{"formula": "orthorhombic scandium monosilicide", "sg": "Cmcm", "case": "at stoichiometry", "xc": "r2SCAN + transition-state theory with r2SCAN vibrations", "remark": "this method missed its lab check on diffusion in compounds; a lower path may exist", "Arrhenius activation energy at 300 °C of the net-transport (not tracer) diffusivity of Si (along b) [eV]": 5.14, "log10 of the net-transport (not tracer) diffusivity of Si in cm²/s at 100 °C (along b)": -68.2, "log10 of the net-transport (not tracer) diffusivity of Si in cm²/s at 300 °C (along b)": -43.9, "log10 of the net-transport (not tracer) diffusivity of Si in cm²/s at 400 °C (along b)": -37.2, "prefactor of the net-transport (not tracer) diffusivity of Si (along b) [cm²/s]": 20, "activation volume of the net-transport (not tracer) diffusivity of Si (along b) [atomic volumes]": 0.54}
{"formula": "orthorhombic iridium monosilicide", "sg": "Pnma", "case": "Ir-rich by 0.2 at.%", "xc": "PBEsol + transition-state theory with r2SCAN vibrations", "remark": "the same calculation in r2SCAN missed its lab check on diffusion in compounds; the perfect crystal would probably distort at 0 K; a lower path may exist; the crystal distorts easily, so it may depend on the cell; may not be converged with the cell's size", "Arrhenius activation energy at 300 °C of the net-transport (not tracer) diffusivity of Si (along a) [eV]": 2.25, "log10 of the net-transport (not tracer) diffusivity of Si in cm²/s at 100 °C (along a)": -35.9, "log10 of the net-transport (not tracer) diffusivity of Si in cm²/s at 300 °C (along a)": -25.2, "log10 of the net-transport (not tracer) diffusivity of Si in cm²/s at 400 °C (along a)": -22.3}
{"formula": "orthorhombic titanium disilicide", "sg": "Cmcm", "case": "Si-rich by 0.2 at.%", "xc": "RPBE + transition-state theory with r2SCAN vibrations", "remark": "the same calculation in r2SCAN missed its lab check on diffusion in compounds; leaves out a mechanism that could be faster; a lower path may exist", "Arrhenius activation energy at 300 °C of the net-transport (not tracer) diffusivity of Si (along c) [eV]": 1.47, "log10 of the net-transport (not tracer) diffusivity of Si in cm²/s at 100 °C (along c)": -21.2, "log10 of the net-transport (not tracer) diffusivity of Si in cm²/s at 300 °C (along c)": -14.2, "log10 of the net-transport (not tracer) diffusivity of Si in cm²/s at 400 °C (along c)": -12.3}
{"formula": "orthorhombic Rh₂Si", "sg": "Pnma", "case": "Si-rich by 0.2 at.%", "xc": "PBEsol + transition-state theory with r2SCAN vibrations", "remark": "the same calculation in r2SCAN missed its lab check on diffusion in compounds; a lower path may exist", "Arrhenius activation energy at 300 °C of the net-transport (not tracer) diffusivity of Si (along a) [eV]": 1.77, "log10 of the net-transport (not tracer) diffusivity of Si in cm²/s at 100 °C (along a)": -29.3, "log10 of the net-transport (not tracer) diffusivity of Si in cm²/s at 300 °C (along a)": -21.0, "log10 of the net-transport (not tracer) diffusivity of Si in cm²/s at 400 °C (along a)": -18.7}
{"formula": "orthorhombic zirconium disilicide", "sg": "Cmcm", "case": "at stoichiometry", "xc": "r2SCAN + transition-state theory with r2SCAN vibrations", "remark": "this method missed its lab check on diffusion in compounds; a lower path may exist", "Arrhenius activation energy at 300 °C of the net-transport (not tracer) diffusivity of Si (along c) [eV]": 1.47, "log10 of the net-transport (not tracer) diffusivity of Si in cm²/s at 100 °C (along c)": -22.2, "log10 of the net-transport (not tracer) diffusivity of Si in cm²/s at 300 °C (along c)": -15.3, "log10 of the net-transport (not tracer) diffusivity of Si in cm²/s at 400 °C (along c)": -13.3, "prefactor of the net-transport (not tracer) diffusivity of Si (along c) [cm²/s]": 0.004, "activation volume of the net-transport (not tracer) diffusivity of Si (along c) [atomic volumes]": 0.72}